Simulation summary

Within RPBE ΔSCF on r2SCAN+rVV10 geometries, a surface Pd atom (bonded to 9 Pd, and to Mo of the adsorbate; 0.1 Å below the adsorbate-free surface's top heavy atom; one of 2 alike) beside the adsorbed product of the step MoCl5 → MoCl4* + Cl* on bare Pd(111) surface (coverage = 0.95/nm2) (remark: its lab check passed, but had no case like this; may be in another magnetic state; the product may have lower forms) is found to have a core-level Pd 3d5/2 binding energy (from the Fermi level, calibrated to one measured line) of 335.65 eV and a core-level Pd 3d5/2 binding-energy shift (relative to the substrate's own line) of 0.57 eV.